formula & symmetry & method & result \\
\hline
LiPd6Bi & P4/mmm & r2SCAN meta-GGA & Pd 4d electron count per atom (filled states) 9.4; barycentre of the filled part of the Pd 4d band referenced to the Fermi energy -2.46 eV; Bi 6s electron count per atom (filled states) 1.7; barycentre of the filled part of the Bi 6s band referenced to the Fermi energy -11.10 eV; Bi 6p electron count per atom (filled states) 2.9; barycentre of the filled part of the Bi 6p band referenced to the Fermi energy -4.72 eV \\
VPd₂Au & #63 & r2SCAN meta-GGA & V 3d electron count per atom (filled states) 3.7; barycentre of the filled part of the V 3d band referenced to the Fermi energy -1.84 eV; Pd 4d electron count per atom (filled states) 9.3; barycentre of the filled part of the Pd 4d band referenced to the Fermi energy -3.13 eV; Au 5d electron count per atom (filled states) 9.6; barycentre of the filled part of the Au 5d band referenced to the Fermi energy -5.00 eV \\